First-principles data

FeCo4Ge3 [P4/mmm] by DFT (LDA) => net magnetic moment 0.8 μB/atom